First-principles data

Formula  Space group  Method  Average interband ε₂ between 800 and 2500 nm
Sm₅Ge₃C  P6₃/mcm  r²SCAN  22
Zr₆ZnAl  P4/mmm  r²SCAN  52
Zr₂Ir₂Au  P4/mbm  r²SCAN  41
VFePt₂  P4/mmm  r²SCAN  46
Nb₆C₃N  R3  r²SCAN  35
Pd₅Se  Cmmm  r²SCAN  52
Sc₂MgPd₄Ga  R3̄m  r²SCAN  27
ordered Ba₀.₅Ca₀.₅InSn  P3̄m1  r²SCAN  12